Calculated properties

We ran r2SCAN+rVV10 on the reaction Al* + F* + HBr(g) → AlBr* + HF(g) at a top Al atom (originally bonded to 5 F) on amorphous AlF3 (1.39 nm² cell) (remark: not checked against measurements; one site of one small amorphous model) and found that its reaction energy of the ligand's uptake is 0.36 eV.
When the reaction Al(acac)2* + Hacac(g) → Al(acac)3* + H* (on O) at a top Al atom (originally bonded to 3 O) on bare α-Al2O3(0001) (1.37 nm² cell) is calculated with HSE06-D3(BJ)//r2SCAN+rVV10 (remark: not checked against measurements; a state may be metastable; crowded by its periodic images), the reaction energy of the ligand's uptake is -2.00 eV.